First-principles data

crystal, space group, system, theory, remark, result, observed
Co2Fe, -, "slab model of the (0001) surface, about 12 Å thick ({111} on the underlying cubic axes), with Pt for the outermost Co", rSCAN, -, WF 5.1 eV, -
Sc5InN6, Cmmm, "Ti substituting for Sc (site 1 of 3), 1 in 10", DFT-r2SCAN, -, lattice parameter along the a axis 4.512 Å; lattice parameter b 13.57 Å; unit-cell edge length c 4.502 Å; mean dopant–neighbour distance over the 6 closest atoms 2.178 Å; ΔV/V (per-atom volumes) -1.710 %, -
(001) α-cristobalite SiO2 surface, No. 92, 5.3 Å film, DFT-r2SCAN, -, electron affinity (EA) 4.4 eV, SiO2 (phase not stated): electron affinity = 0.9 eV
Ag, Fm-3m, "Hg substituting for Ag, 1 in 27", DFT-PBE, -, lattice parameter along the a axis 4.160 Å; mean dopant–neighbour distance over the 12 closest atoms 2.966 Å; ΔV/V (per-atom volumes) 1.026 %, -
(100) ZrOSe surface, No. 129, 7.3 Å film, HSE06@PBE, -, calculated E_gap 2.2 eV, -
Si2CGe, No. 160, -, revPBE, -, DOS within ~0.4 eV of E_F 0.221 states/eV per atom, -
GaSc5N6, No. 164, "point defect Ti_Sc (site 3 of 3), 1 in 20", DFT-r2SCAN, -, lattice parameter along the a axis 3.148 Å; unit-cell edge length c 15.29 Å; mean dopant–neighbour distance over the 6 closest atoms 2.162 Å; ΔV/V (per-atom volumes) -0.970 %, -
Ga7AsSb6, Cm, "S substituting for Sb (site 3 of 6), 1 in 18", r2SCAN+rVV10, doubtful, DOS within ~0.4 eV of E_F 0.087 states/eV per atom, -
Si, No. 12, "neutral point defect V_Si (site 4 of 4), 48-atom cell, from the pure elements", SCC-DFTB (tight binding), doubtful, E_f 3.7 eV, -
ordered SnS0.5Se1.5, No. 8, "two-dimensional (2D) nanosheet, 1 layer", TPSS, doubtful, electron affinity (EA) 5.2 eV, -
ordered PbS0.5Se0.25Te0.25, No. 160, under -2% of biaxial strain in the (0001) plane, DFT-PBE, -, lattice parameter along the a axis 4.293 Å; unit-cell edge length c 43.77 Å, -
AgInSn, Amm2, -, PBE+D3, doubtful: it includes the strain energy of another functional's geometry, formation energy from the elements 0.0 eV/atom, -